Simulation summary

hydroxylated m-ZrO2(-111) at a bridging OH coverage of 4.5 nm⁻², Zr atom (in C7H12NZr; bonded to H, N and 5 C, and to 2 O of the surface) of the adsorbed product of the step O-Zr(C5H5)(NMe2)2* → O-ZrH(C5H5)(NMe2)* + MeN=CH2 (earlier: ZrCp(NMe2)3 binds at O-H and loses NMe2 as HNMe2), adsorbed at an areal density of 0.75/nm²; r2SCAN+rVV10 (remark: the product may have lower forms); r(Zr-H): 1.95 Å; r(Zr-N): 2.21 Å; shortest Zr–C bond length: 2.55 Å; length of the longest zirconium–carbon bond: 2.59 Å; shortest Zr–O_surf bond distance: 1.93 Å; longest adsorbate–surface Zr–O bond: 2.14 Å